Calculated properties

Q: What does DFT (PBE) give for AsGa3P2 in Imm2, no. 44 ([001] axis strained uniaxially by -1.2%)?
A: The harmonic mean of the directional hole effective masses is 0.153 m0, the strain energy per atom is 0.942 meV per atom and the σ_uniaxial (tensile > 0) is -1.029 GPa.

Q: What does MACE-MPA-0+D3(BJ) (machine-learned potential) give for Ba2O9SrTi3 in Amm2, no. 38?
A: The volume per atom is 12.7 Å^3/atom.